According to r2SCAN, O₄SrYb₂ (space group Pnma, orthorhombic) has a field gradient Vzz (Sr) of -2.35 ×10²¹ V/m², a field gradient's asymmetry (Sr) of 0.20, a quadrupole coupling size (Sr) of 17.3 MHz and a highest NQR line (Sr) of 2.88 MHz. At the r²SCAN shifted to the HSE06 gap level, B₄Eu₄F₂O₁₁ (space group C2/c, monoclinic) shows a refractive index at 589 nm (at 21° from a) of 2.02, a refractive index at 589 nm (at 20° from c) of 2.16 and a refractive index at 589 nm (along b) of 2.16. According to r2SCAN, LaIr2Ge2 (space group P4/nmm) has a states at the Fermi level of 0.52 per eV per atom. At the r²SCAN+rVV10 level, KSrBiCl6 (space group P-31c) shows an electron effective mass of 4.50 electron masses. At the r2SCAN level, Hf2Zr4Al3N3 (space group C2/c) shows a states at the Fermi level of 0.35 per eV per atom. At the r²SCAN+rVV10 level, C₁₈H₁₀Cd₂N₄O₁₂ (space group C2/m, monoclinic) (remark: elastically unstable) shows an elastic constant (C44) of -2.2 GPa, an elastic constant (C55) of 12.3 GPa, an elastic constant (C66) of 1.9 GPa, an elastic constant (C15) of -1.3 GPa, an elastic constant (C25) of -4.2 GPa and an elastic constant (C35) of -0.9 GPa. At the r2SCAN level, MgPtRhSc (space group F-43m, cubic) shows an elastic constant (C11) of 154 GPa, an elastic constant (C12) of 137 GPa and an elastic constant (C44) of 71.0 GPa. At the r2SCAN level, BaPd5Si3 (space group Cmcm) shows a mean Bader basin volume (Ba) of 25.2 Å³, a mean Bader basin volume (Pd) of 18.5 Å³ and a mean Bader basin volume (Si) of 14.2 Å³.